First-principles data

Al3SbAs2 in I-4m2 by r2SCAN+rVV10 => lowest optical-branch frequency at the BZ center (negative for an imaginary mode) 75.09 cm⁻¹